single Ta adatom on a MoTe2 monolayer
functional: r2SCAN+rVV10
remark: the adatom is metastable, as it's lower once it enters or rearranges the surface; the program warned about an electronic state
minimum adatom–Te distance in the ground-state adsorption geometry: 2.68 Å
height above the topmost atom of the clean surface at the most stable adsorption site: 1.62 Å
Bader partial charge at the energetically preferred site: 0.60 e
absolute value of the Hirshfeld-projected spin moment on the adatom, most stable site: 2.85 μB